Simulation summary

HfZrO4 [P-1], Fe on Hf's site, an ordered alloy by HSE06 hybrid DFT => nearest-neighbour Fe–O distance, charge state -2 2.08 angstrom, off-center displacement of Fe (charge state -2) 0.08 angstrom
α-quartz GeO2 [P3121], interstitial Fe by r2SCAN meta-GGA => nearest-neighbour Fe–O distance, charge state +3 1.99 angstrom, nearest-neighbour Fe–O distance, charge state +2 1.98 angstrom, nearest-neighbour Fe–O distance, charge state +1 2.01 angstrom
distorted-rutile NbO2 [I41/a], Fe(i) by DD-RSH-CAM (remark: this charge state isn't settled) => nearest-neighbour Fe–O distance, charge state +6 1.94 angstrom, nearest-neighbour Fe–O distance, charge state +4 1.96 angstrom, nearest-neighbour Fe–O distance, charge state 0 1.91 angstrom